formula, space group, method, refractive index n (r2SCAN), r²SCAN-calculated refractive index anisotropy Δn
tetragonal Cs₂BiNb₅O₁₅, P4bm, "r2SCAN, on the structure from HSE06, of the electrons alone, at long wavelengths", 2.210, 0.168
monoclinic PbCdP₂Se₆, P2₁, "r2SCAN, on the structure from r2SCANh, of the electrons alone, at long wavelengths", 2.762, 0.285